Calculated properties

DFT-r2SCAN predicts that CsYZnTe₂S (Cmcm, no. 63) has a mass per unit volume of 4.85 g/cm^3, an energy relative to competing phases of 31 meV atom⁻¹ and a cohesive energy of 3.74 eV per atom.

r2SCAN+rVV10 predicts that Sr2MgMoO6 (I4/m) has a mass per unit volume of 5.34 g/cm^3, an energy relative to competing phases of -47 meV atom⁻¹ and a cohesive energy of 5.84 eV per atom.